{"formula": "Y3Pd2Ga4", "sg": "C2/m", "xc": "r²SCAN", "plasma frequency [eV]": 3.60, "rms Fermi velocity [×10⁵ m/s]": 4.54, "resistivity times mean free path [×10⁻¹⁶ Ω m²]": 18.5, "lowest plasma frequency [eV]": 2.77, "highest plasma frequency [eV]": 4.53, "resistivity times mean free path along best axis [×10⁻¹⁶ Ω m²]": 12.5}
{"formula": "CsSbS2", "sg": "P21/c", "xc": "r2SCAN+rVV10", "hole mass (normal to the ab plane) [m_e]": 1.4, "hole mass (along b) [m_e]": 1.7, "hole mass (along a) [m_e]": 4.5}
{"formula": "Rb2HfBr2F4", "sg": "I4/mmm", "xc": "r2SCAN+rVV10", "electrons per atom (filled shells, Rb 4p)": 6.0, "band centre from the valence band top (filled shells, Rb 4p) [eV]": -7.83, "electrons per atom (filled shells, Hf 5d)": 1.6, "band centre from the valence band top (filled shells, Hf 5d) [eV]": -3.02, "electrons per atom (filled shells, Br 4p)": 5.5, "band centre from the valence band top (filled shells, Br 4p) [eV]": -0.37}
{"formula": "Mg4Pd5Al", "sg": "P4/mmm", "xc": "r²SCAN", "resistivity times mean free path along worst axis [×10⁻¹⁶ Ω m²]": 12.1}
{"formula": "Y2CoRuAl", "sg": "Imm2", "xc": "r²SCAN", "formation energy [eV per atom]": -0.40}
{"formula": "RuRh2Al3", "sg": "P4/mmm", "xc": "r²SCAN", "electrons per atom (filled shells, Ru 4d)": 7.7, "band centre from the Fermi level (filled shells, Ru 4d) [eV]": -2.22, "electrons per atom (filled shells, Rh 4d)": 8.5, "band centre from the Fermi level (filled shells, Rh 4d) [eV]": -3.04, "electrons per atom (filled shells, Al 3p)": 2.0, "band centre from the Fermi level (filled shells, Al 3p) [eV]": -4.16}
{"formula": "K2NiMo2O8", "sg": "Cmce", "xc": "r2SCAN+U", "field gradient Vzz (Ni) [×10²¹ V/m²]": 0.71, "field gradient's asymmetry (Ni)": 0.54, "quadrupole coupling size (Ni) [MHz]": 2.77, "highest NQR line (Ni) [MHz]": 1.45}
{"formula": "SrPdF4", "sg": "Fddd", "xc": "r²SCAN", "electron density of states mass [m_e]": 12, "effective density of conduction states at 300 K [per cm³]": 1e+21, "distance to the next conduction band [eV]": 0.00, "hole mass [m_e]": 10, "hole density of states mass [m_e]": 13, "effective density of valence states at 300 K [per cm³]": 1.2e+21}
{"formula": "TlBe2PuF8", "sg": "R-3", "xc": "HSE06", "calculated least direct gap [eV]": 3.80}
{"formula": "Co2Te", "sg": "Cmcm", "xc": "r2SCAN+rVV10", "shear modulus [GPa]": 29.2, "Young's modulus [GPa]": 70.4, "Poisson ratio": 0.20, "density [g/cm³]": 7.58, "hydrostatic bulk modulus [GPa]": 36.8, "universal anisotropy index": 1.4}
{"formula": "Ni2HfSn", "sg": "P63/mmc", "case": "recoil-free γ-ray resonance absorption by tin-119", "xc": "r²SCAN", "isomer shift against CaSnO3 or SnO2 (Sn) [mm/s]": 1.40, "quadrupole splitting (Sn) [mm/s]": -1.54, "field gradient Vzz (Sn) [×10²¹ V/m²]": 18.6, "field gradient's asymmetry (Sn)": 0.00}
{"formula": "Cd2P2Se6", "sg": "C2/m", "xc": "r2SCAN+rVV10", "volume [Å³ per atom]": 25.2}
{"formula": "Y6SiSe2S3", "sg": "C2/m", "xc": "r²SCAN", "shear modulus [GPa]": 52.7, "Young's modulus [GPa]": 131, "Poisson ratio": 0.24, "density [g/cm³]": 4.96, "hydrostatic bulk modulus [GPa]": 85.4, "universal anisotropy index": 0.94}
{"formula": "Co3ZnIn2", "sg": "P4/mmm", "xc": "r²SCAN", "nearest neighbours (Co–Zn) [Å]": 2.56, "nearest neighbours (Co–In) [Å]": 2.69}
{"formula": "Ta2NbPd8", "sg": "C2/m", "xc": "r²SCAN", "colour CIELAB (L*)": 79, "colour CIELAB (a*)": 0.00, "colour CIELAB (b*)": 1, "colour CIELAB (C*)": 1}
{"formula": "CaMnTeO6", "sg": "P-31c", "xc": "r2SCAN+U", "electron effective mass [electron masses]": 20.00}
{"formula": "CaHg2Cl6", "sg": "P-1", "xc": "HSE06", "calculated band gap [eV]": 3.99}
{"formula": "CdZnTe2", "sg": "Cm", "xc": "r2SCAN+rVV10", "mean Bader basin volume (Cd) [Å³]": 24.1, "mean Bader basin volume (Zn) [Å³]": 17.1, "mean Bader basin volume (Te) [Å³]": 41.7}
{"formula": "Ag2CuSbSe4", "sg": "I-42m", "xc": "r2SCAN+rVV10", "interband ε2 (0.5 eV)": 20, "interband ε2 (0.75 eV)": 12, "interband ε2 (1 eV)": 10, "interband ε2 (1.25 eV)": 9.0, "interband ε2 (1.5 eV)": 5.9, "interband ε2 (2 eV)": 3.7}
{"formula": "Hf3TiFe4", "sg": "P4/mmm", "xc": "r²SCAN", "log moment slope with log volume": 5.61, "hydrostatic bulk modulus [GPa]": 166}
{"formula": "CeUZn2Sb2O2", "sg": "P4mm", "xc": "r²SCAN", "states at Fermi level with spin-orbit coupling [per eV per atom]": 0.09}
{"formula": "Sc12Co6Pd", "sg": "Im-3", "xc": "r²SCAN", "magnetisation [T]": 0.010, "spin polarisation at Fermi level [%]": 47}
{"formula": "Zr2Ni4InAl", "sg": "P-3m1", "xc": "r²SCAN", "mean Bader basin volume (Zr) [Å³]": 13.9, "mean Bader basin volume (Ni) [Å³]": 16.7, "mean Bader basin volume (In) [Å³]": 17.8, "mean Bader basin volume (Al) [Å³]": 9.2}
{"formula": "C12H11Cl2N3Zn", "sg": "P-1", "xc": "r2SCAN+rVV10", "electron effective mass [electron masses]": 5.20}